Simulation summary

| Compound | Symmetry | Method | Formation energy [eV/atom] |
|---|---|---|---|
| Sc₅Lu₃S | P6̄2m | PET-OMat-S (machine-learned potential) | -0.4 |